Task: estimate the DFT (PBE) result for FeB-type hafnium monosilicide [Pnma].
Answer: density of states within about 0.2 eV of the Fermi level 0.217 states/eV per atom

Q: What does DFT (PBEsol) give for NaCl-type gadolinium nitride(001) (film thickness 7.3 Å)?
A: The density of states within about 0.2 eV of the Fermi level is 0.030 states/eV per atom, the spin polarisation near the Fermi level is 46.85 % and the largest spin moment on one atom is 6.910 μB.

Q: What does revPBE+D3(BJ) give for indium(101̄0) [P6₃/mmc] (film thickness 5.8 Å)?
A: The density of states within about 0.2 eV of the Fermi level is 0.514 states/eV per atom.

Q: What does revPBE give for MoGeSi [I4mm]?
A: The density of states within about 0.2 eV of the Fermi level is 0.145 states/eV per atom.

Task: estimate the r2SCAN meta-GGA result for LaPd₂In [P6₃/mmc].
Answer: density of states within about 0.2 eV of the Fermi level 0.498 states/eV per atom

Task: estimate the DFT (PBEsol) result for rock salt niobium monocarbide(001) (film thickness 17.9 Å).
Answer: density of states within about 0.2 eV of the Fermi level 0.391 states/eV per atom

Task: estimate the WC result for the (11-20) surface of IrCu [P-6m2] (4.0 Å film).
Answer: density of states within about 0.2 eV of the Fermi level 1.077 states/eV per atom

Task: estimate the DFT (PBE) result for ordered NbW₀.₅Mo₀.₅(010) [Cmmm] (film thickness 9.1 Å).
Answer: density of states within about 0.2 eV of the Fermi level 0.917 states/eV per atom

Task: estimate the RPBE result for PdIr(101̄1) [R3̄m] (film thickness 7.1 Å).
Answer: density of states within about 0.2 eV of the Fermi level 1.327 states/eV per atom

Q: What does DFT-LDA give for the (11-20) surface of HfTiC2 [R-3m] (7.8 Å film)?
A: The density of states within about 0.2 eV of the Fermi level is 0.388 states/eV per atom.

Task: estimate the DFT (PBE) result for LiCoAs(001) [P4/nmm] (film thickness 18.2 Å).
Answer: density of states within about 0.2 eV of the Fermi level 0.732 states/eV per atom

Q: What does DFT-LDA give for HfZr₂N₃(101̄0) [P3̄m1] (film thickness 11.1 Å)?
A: The density of states within about 0.2 eV of the Fermi level is 0.368 states/eV per atom.